First-principles data

Calculations on Cd4SSeTe2 (space group R3m) (+4.5% biaxial strain in the (0001) plane) with PBEsol yield a theoretical smallest direct gap of 0.181 eV.

Experimentally, GaP (F-43m) has a smallest direct gap of 2.78 eV (zincblende, 300 K). Calculations on zincblende GaP with HSE06@PBE yield a theoretical smallest direct gap of 2.436 eV.

In experiments on unstrained CdS (sphalerite, F-43m), the band gap is 2.42 eV (298 K). With PBE0, we obtain for zinc-blende CdS (space group F-43m) (+1% biaxial strain in the (001) plane) a theoretical smallest direct gap of 2.423 eV.

Experimentally, Ga0.6In0.4As (alloy, F-43m) has a band gap of 0.9 eV (polycrystal, direct, n-type, extrapolated to 0 K, optical absorption). Calculations on Ga$_3$In$_2$As$_5$ (space group R3m) (on the lattice of In2Ga3P5) with r2SCAN0 yield a theoretical smallest direct gap of 2.076 eV.

Calculations on ZnAgF$_3$ (space group Pnma) (on the lattice of NaZnF3) with LDA yield a theoretical smallest direct gap of 1.274 eV.

With HSE06, we obtain for SiSn (space group P6$_3$mc) a theoretical smallest direct gap of 0.754 eV.

Calculations on KCsHCl (space group P4mm) (+1.2% uniaxial strain along [001]) with PBEsol yield a theoretical smallest direct gap of 3.180 eV.

With PBE, we obtain for ZrPbO$_2$Se (space group P4/mmm) a theoretical smallest direct gap of 1.174 eV.